| compound | system | method | remark | distance between the manganese solute and its closest nitrogen neighbor [angstrom] | distance between the manganese solute and its closest cobalt neighbor [angstrom] | distance between the manganese solute and its closest silicon neighbor [angstrom] | distance between the manganese solute and its closest aluminum neighbor [angstrom] | net Bader charge of the Mn solute [e] | Hirshfeld magnetic moment on the Mn solute atom [μ_B] |
|---|---|---|---|---|---|---|---|---|---|
| Mn_Si at the coincidence-site-lattice interface between Si-terminated CoSi2(111) and N-terminated wurtzite AlN(000-1) | ground-state solute site, one solute per 1.10 nm² of interface, lattice-matched at 9:13 surface cells with a 13.9° twist, AlN strained by 0.7% and 0.7% | r²SCAN | an idealized interface, with no sites tried inside the AlN | 2.17 | 2.51 | 2.51 | 2.61 | 0.92 | 3.73 |